r²SCAN gives Mg2ZrCu (P4/mmm) a volume of 19 A^3/atom.

r²SCAN predicts that MoW (Cmmm) has a volume of 16 A^3/atom.

r²SCAN+rVV10 predicts that YLiGe (F-43m) has a volume of 24 A^3/atom.

r²SCAN predicts that Ga16Ni7Ti6N (Fm-3m) has a volume of 13 A^3/atom.